Simulation summary

zinc oxide, Ag substituting for Zn (Ag_Zn), charge 0, spin 1/2, about C3v symmetry, nucleus: Zn with 4 O at 1.95 to 1.98 Å, 3.23 Å from the atom with the most spin, mean of 3 alike by HSE -> ⁶⁷Zn quadrupolar coupling constant C_Q 2.96 MHz, quadrupole asymmetry parameter 0.03, ∫(ρ↑ − ρ↓) dV over the atom's Voronoi cell 0.003 electrons, PAW-sphere s spin population of the atom -0.001 electrons, d-projected spin magnetization within the atom's PAW sphere 0.003 electrons